crystal; symmetry; case; theory; remark; result
reaction SiH2Cl2* → SiH2Cl* + Cl* on Ni-terminated δ-Ni2Si(100) (axes b < a < c) precovered with 5.7 Cl per nm²; -; slab area 1.05 × 10⁻¹⁴ cm² per cell; rev-vdW-DF2; "not checked against measurements; the layer rearranges into a higher form than its reference, and a lower one may exist"; surface reaction energy ΔE, each adsorbate in its own cell -0.20 eV
pristine Ru(0001); -; "band of the antisymmetric Mo-F stretch of F bonded to Mo and Ru (mixed with the Ru-F stretch of F bonded to Mo and Ru; skeletal bend at Mo bonded to five F and three Ru; the lower in wavenumber of 2 such; one mode per cell) at the reacting site after the step MoF6 → MoF5* + F*, computational cell 1.0 nm² in area"; rev-vdW-DF2; "such values missed their lab check in r2SCAN+rVV10; the product may have lower forms"; harmonic normal-mode frequency 324 cm-1
gas-phase dissociation Ti(vinyl)(NMe2)3 → Ti(NMe2)3 + C2H3; -; -; B2GP-PLYP-D3(BJ)//ωB97X-D3(BJ); not checked against measurements; BDE(0 K) 3.39 eV
reactant complex (RC) for the ligand-exchange reaction SiF₃CH₃ + Al(CH₃)₃ → SiF₂(CH₃)₂ + Al(CH₃)₂F in the gas phase; -; in the singlet electronic state; PBE0-D3(BJ)//ωB97X-D3(BJ); not checked against measurements; enthalpy minus the summed enthalpies of the isolated reactants, all at 298 K -25.7 kJ/mol
clean Si-Co-Si trilayer-terminated CoSi₂(111); -; Br atom (bonded to Si and Co of the surface) of reacted TiBr4 (split into Br3Ti (on Co and Si) and Br (on Co and Si)), adsorption density 0.91 nm⁻²; PBEsol ΔSCF on r²SCAN+rVV10 geometries; "its lab check passed, but had no case like this; other products may be lower"; Br 3d5/2 binding energy (referenced to the Fermi level, calibrated to one measured line) 69.21 eV
reactant complex (RC) for the ligand-exchange reaction ZrH₂Cl₂ + BH₃ → ZrH₃Cl + BH₂Cl in the gas phase; -; in the singlet electronic state; ωB97X-D3(BJ); -; "zirconium–chlorine distance for the bond that the reaction cleaves 2.33 Å; MBO(Zr–Cl) for the bond broken during the reaction 1.12; boron–hydrogen distance for the bond that the reaction cleaves 1.25 Å; MBO(B–H) for the bond broken during the reaction 0.71; r_Zr–H (bond formed during the reaction) 2.10 Å; Mayer bond order for the zirconium–hydrogen bond established in the course of the reaction 0.26"
cubic RuSi; Pm3̄m; (110)[001] shear test under a steady hydrostatic tensile preload of 2 GPa, otherwise free to deform, stress and strain zeroed after preloading; DFT-r2SCAN; "not checked against measurements; in r2SCAN an instability sets in before the peak"; "τ_ideal (true shear stress, first peak) 16.3 GPa; engineering shear strain at peak shear stress 28 %"
TiBr4 adsorbed on Al-terminated γ-TiAl(110) precovered with 3.7 CH3CH(CH2)CH3 per nm²; -; slab area 1.37 × 10⁻¹⁴ cm² per cell; rev-vdW-DF2; "the surface itself rearranges; the program warned about an electronic state; an adsorbed state may be short-lived; may include a further rebuilding of the surface"; "sum of net atomic Bader charges over the adsorbate -0.15 e; work-function difference between the surface with and without the adsorbate 0.60 eV; highest harmonic wavenumber of the adsorbate 379 cm-1"
the reaction Ni(iPr-amd)2* → Ni(iPr-amd)* + iPr-amd* on Al-terminated NiAl(100); -; iPr-amd: N,N'-diisopropylacetamidinate; harmonic transition-state theory on rev-vdW-DF2; "this method missed its lab check on barriers; the path may rise further; only an estimate, as no saddle converged"; "log10 of the reverse rate constant in s⁻¹ at 300 °C, per site at unit coverages -40.5; reactive sticking coefficient at 300 °C (log10) -0.8"
amorphous indium zinc oxide with an atomic In:Zn ratio of 5:1; -; O atom (bonded to 2 In and 2 Zn at 1.93 to 2.16 Å), quenched structure 7, no defects; r²SCAN with semicore states; "such values missed their lab check; a learned potential made the glass"; electric quadrupole coupling constant C_Q of the O-17 nucleus 1.07 MHz
low quartz (SiO₂); -; complex of a Hf substitutional on Si and an O self-interstitial, charge +2, spin 1, about C1 symmetry, nucleus: O with 1 O at 1.22 Å, part of the defect and with the most spin; DFT-HSE06; -; p-projected spin magnetization within the atom's PAW sphere 1.002 electrons
elementary step *Al(N(CH₃)₂)2Cl → *Al(N(CH₃)₂)Cl + *N(CH₃)₂ over the Al–Ru-terminated RuAl (110) facet; -; -; RPBE//rev-vdW-DF2; this method puts whole depositions too far uphill; surface reaction energy ΔE, each adsorbate in its own cell 0.30 eV
rutile TiO₂; P4₂/mnm; complex of a F substitutional on O and a F substitutional on O, charge 0, spin 1, about C2 symmetry, nucleus: Ti with 6 O at 2.00 to 2.03 Å, with the most spin, mean of 2 alike; DD-PBE0 on HSE06 geometries; not checked against measurements; ⁴⁷Ti quadrupolar coupling constant 26.3 MHz
(OH + H)/Ge(100)-(2×1) (one pair per dimer, all OH on one side of the row); -; "N atom (in F2N; bonded to 2 F, and to Ge of the surface) of reacted NF3 (split into F2N (on Ge) and F (on Ge)), adsorption density 0.78 nm⁻²"; PBEsol ΔSCF on r²SCAN+rVV10 geometries; "not checked against measurements; other products may be lower; less sure, as electrons probably drifted into a level that the hole pulls down"; ΔBE(N 1s) vs. gas-phase NF₃ (reference N bonded to 3 F) -7.24 eV
zircon-type HfSiO₄; -; complex of a F substitutional on O and an Y substitutional on Hf, charge +1, spin 1/2, about Cs symmetry, nucleus: O with 1 Si at 1.60 Å and 2 Hf at 2.14 to 2.30 Å, 2.66 Å from the atom with the most spin, mean of 2 alike; DD-PBE0 on HSE06 geometries; the sign means little, as η is near 1; C_Q(¹⁷O) -2.58 MHz
amorphous In-Ga-Zn-O (In:Ga:Zn = 2:3:1); -; O atom (neighbours Ga at 1.83 Å (which has 4 O), In at 2.11 Å (6 O), In at 2.19 Å (6 O)), pristine, quenched model 3, 1 eV broadening, energies calibrated against the measured ZnO peak; LAK with a full core hole on r²SCAN geometries; "such values missed their lab check; a learned potential made the glass"; "oxygen K-edge XAS onset (0.25 Mb cross-section threshold) 531.81 eV; absorption-weighted mean photon energy ⟨E⟩ at the O K edge from 528 to 548 eV 538.54 eV; X-ray absorption peak energy E_p (O K edge, 1st of 4 peaks) 533.6 eV; O K-edge absorption peak energy (2nd of 4 peaks) 538.4 eV; position of the 3rd of 4 oxygen K-edge X-ray absorption peaks 543.2 eV; O K-edge XAS peak position (4th of 4 peaks) 545.6 eV"
polar orthorhombic Hf₀.₅Zr₀.₅O₂ (S.G. 29, Pca21), 1.56% O site vacancies, uncompensated; -; (111) thin film, in-plane biaxial strain 0%, one Hf₁₆Zr₁₆O₆₃ quasirandom supercell, homogeneous ferroelectric switching along the polar/spacer layer-exchange path; DFT-r2SCAN; "the same calculation in r2SCAN+rVV10 missed its lab check; real films switch at far lower fields"; "intrinsic coercive field from the maximum slope of the switching path, forward 13.9 MV/cm; theoretical intrinsic coercivity from the steepest slope of the polarization-reversal path, backward 11.7 MV/cm"
Ir(111) with a quarter monolayer of O adsorbed at fcc hollows in a (2×2) pattern; -; "C atom (bonded to 2 H, N and C; C-N 1.39 Å, C-C 1.51 Å) of intact adsorbed SiH3(NEt2), adsorption density 0.98 nm⁻²"; r²SCAN on r²SCAN+rVV10 geometries; at best metastable, as a reacted form is lower; "ground-state QTAIM charge of C 0.45 e; atoms-in-molecules (AIM) charge on C with the core vacancy present and its charge counted -0.67 e; adsorbate's uptake of Bader electrons in response to core ionisation (overstates the charge transfer) 0.62"
amorphous In-Ga-Zn-O (In:Ga:Zn = 1:3:6); -; O atom (bonded to 2 Ga and 1 Zn at 1.85 to 2.12 Å), quenched structure 8, no defects; r²SCAN with semicore states; "such values missed their lab check; a learned potential made the glass"; electric quadrupole coupling constant C_Q of the O-17 nucleus 4.40 MHz
Au_6/F-TiN(111) (full F layer on the next N sites); -; unreacted adsorbed state; RPBE; "the same calculation in r2SCAN+rVV10 missed its lab check; a larger cell may hold a lower, longer shape; an idealized termination"; E(heaped or upright) − E(flat-lying) 0.04 eV
reaction SiCl₂F₂* → SiClF₂* + Cl* on Si-terminated ZrSi₂(021) (axes c < a < b); -; -; optB88-vdW//rev-vdW-DF2; "the same calculation in rev-vdW-DF2 missed its lab check; DFT didn't follow the whole path"; "E_TS − E_IS, with the adsorbed reactant as initial state 0.33 eV; apparent activation barrier, referenced to the gas-phase reactant -0.07 eV"
GaN; -; complex of a Fe substitutional on Ga and Li at an interstitial site, charge +1, spin 5/2, about Cs symmetry, nucleus: Ga with 4 N at 1.94 to 1.95 Å, 3.2 Å from the atom with the most spin, mean of 2 alike; DFT-HSE06; the isotropic part lacks core polarization; "isotropic hyperfine parameter a(⁶⁹Ga) 6.29 MHz; b(⁶⁹Ga) (axial hf term, A∥ = a + 2b) 0.97 MHz"
the gas-phase oxidative addition WCp2 + H2S → WHCp2(SH); -; -; PBE0-D3(BJ)//ωB97X-D3(BJ); "the same calculation in ωB97M-V missed its lab check on activation energies; part of the path wasn't followed, so the barrier may be higher; strong spin-orbit coupling is left out"; 298 K activation enthalpy for the triplet channel measured from the separated-reactant asymptote 17.2 kJ/mol
cubic Ga₃AlP₄; P4̄3m; Sn substitutional on P, alloy with an ordered atomic arrangement; DD-RSH-CAM; this method missed its lab check; "maximum stable charge state 1 e; lowest stable charge state q -1 e"
rutile SnO₂; -; Bi substitutional on Sn, charge 0, spin 1/2, about D2h symmetry, nucleus: Sn with 6 O at 2.06 to 2.07 Å, 4.75 Å from the atom with the most spin, mean of 4 alike; r²SCAN on HSE06 geometries; -; N↑ − N↓ in the atom's Voronoi cell 0.001 electrons
H-covered Ge(001)-2×1; -; reaction H* + H* → H2(g) (recombinative desorption) at neighbouring atoms of two dimers in one row (Ge-H and Sn-H), slab model with a 2.56 nm² lateral cell; HSE06-D3(BJ)//r²SCAN+rVV10 with a ωB97M-V cluster correction; r2SCAN+rVV10 missed its lab check on barriers; "forward activation energy 1.90 eV; backward barrier from the adsorbed products 0.59 eV"
amorphous indium zinc oxide with an atomic In:Zn ratio of 1:2; -; "O atom (bonded to 2 In and 2 Zn; to 2 In and 3 Zn without the defect; 2.65 Å from the defect) at an O vacancy (charge +2; the missing O was bonded to 1 In and 3 Zn; nearest metals Zn at 2.0 Å, Zn at 2.1 Å, Zn at 2.5 Å, In at 2.8 Å and In at 2.9 Å)"; LAK on r²SCAN geometries; "such values missed their lab check; a learned potential made the glass; includes a lasting rearrangement of the glass"; electric quadrupole coupling constant C_Q of the O-17 nucleus 2.64 MHz
RhCl(CO)₂* dissociation into RhCl(CO)* and CO* on Si-precovered Rh(211) (3.7 Si/nm²); -; slab area 1.07 × 10⁻¹⁴ cm² per cell; r²SCAN+rVV10//rev-vdW-DF2; "the same calculation in rev-vdW-DF2 missed its lab check on clean surfaces' barriers; the slab's lower magnetic state isn't used"; apparent activation barrier, referenced to the gas-phase reactant -5.05 eV
a-Al₂O₃ on (2̄01)-oriented β-Ga₂O₃; -; "O atom (bonded to 3 Al at 1.76 to 1.83 Å; 2.9 Å from the defect's centre; 3.3 Å into the amorphous Al2O3 from the interface) at an O vacancy with added H (charge +3; 1.6 Å into the amorphous Al2O3 from the interface) in a stack"; r²SCAN ΔSCF on HSE06 geometries; "atoms' shifts narrowly missed their lab check; one small model of the interface; the glass has partly ordered; includes a wider rearrangement of the stack; atoms move off their sites; the passivant doesn't stay bonded at the defect"; change in the same atom's O 1s binding energy on introducing the defect 1.21 eV
amorphous In-Zn oxide (In:Zn = 2:1); -; "In atom (bonded to 5 O and 1 H; to 5 O without the defect; 2.07 Å from the defect) at interstitial H (charge -1; as H on metal; nearest metals Zn at 1.7 Å, In at 2.1 Å, In at 3.0 Å, Zn at 3.3 Å and In at 3.9 Å)"; LAK on r²SCAN geometries; "such values missed their lab check, which had only other elements; a learned potential made the glass; usually not the lowest form at this charge"; ¹¹⁵In quadrupolar coupling constant C_Q 111 MHz
GaAs; -; Ag substitutional on Ga, most stable configuration of each charge state; DFT-HSE06; -; "lowest principal elastic dipole moment at charge -1 and E_F = E_v (positive sign: defect expands the lattice) -2.0 eV; intermediate principal double-force moment of the defect (elastic dipole, positive = expansive), charge -1, Fermi level at the top of the valence band 4.9 eV; highest elastic dipole principal value for the defect with charge -1, Fermi level at the top of the valence band (expansion positive) 4.9 eV"
clean tantalum (110) surface; -; ordered monolayer of the phosphonic acid C8H19O3P (R-PO(OH)2 → RPO3* + H2, R = octyl); r²SCAN+rVV10 on rev-vdW-DF2 geometries; "not checked against measurements; a small difference, which magnifies errors"; "reaction energy per additional molecule as coverage goes from 3.72 to 4.35 nm⁻² (negative if favourable) -3.0 eV; reaction energy per additional molecule as coverage goes from 4.35 to 5.21 nm⁻² (negative if favourable) -3.5 eV"